{"compound": "hexagonal FeV₃Nb₂ (101̄0) surface", "space_group": "#194", "system": "4.3 Å film", "method": "DFT (PBEsol)", "E_vac − E_F [eV]": 4.2}
{"compound": "tetragonal NiIrBaAs₂ (100) surface", "space_group": "#119", "system": "8.0 Å film", "method": "rev-vdW-DF2", "E_vac − E_F [eV]": 3.6}
{"compound": "orthorhombic WTaN₂ (110) surface", "space_group": "#36", "system": "12.2 Å film", "method": "HISS", "E_vac − E_F [eV]": 3.7}
{"compound": "tetragonal Cu₈Sb (100) surface", "space_group": "#139", "system": "7.8 Å film", "method": "r2SCAN+SOC", "remark": "doubtful", "E_vac − E_F [eV]": 4.3}
{"compound": "SrPdSi", "space_group": "P213", "system": "(001) surface, 6.5 Å film", "method": "DFT-LDA", "E_vac − E_F [eV]": 3.6}
{"compound": "PbCuY", "system": "(101̄0)-oriented film, about 8 Å thick, with Ni for the outermost Cu", "method": "DFT (PBEsol)", "E_vac − E_F [eV]": 4.5}
{"compound": "CoPt2Cu", "system": "(110) film, about 8 Å thick, with Ir for the outermost Co", "method": "vdW-DF2", "E_vac − E_F [eV]": 5.7}
{"compound": "CoPSe", "space_group": "P21/c", "system": "(100) surface, 5.5 Å film", "method": "r2SCAN+rVV10", "E_vac − E_F [eV]": 5.0}